Within HSE06 on r²SCAN geometries, an O atom (neighbours Ga at 2.04 Å (which has 5 O), In at 2.08 Å (5 O), In at 2.09 Å (5 O), Zn at 2.26 Å (5 O); 2.48 Å from the defect) at interstitial H (charge -1; as H on metal; nearest metals Zn at 1.6 Å, Ga at 1.8 Å, Ga at 2.7 Å, In at 3.1 Å and Ga at 3.3 Å) in amorphous InGaZnO4 (remark: such values missed their lab check; a learned potential made the glass; usually not the lowest form at this charge) is found to have a quadrupole coupling C_Q of ¹⁷O of 3.95 MHz and a field-gradient asymmetry η of 0.03.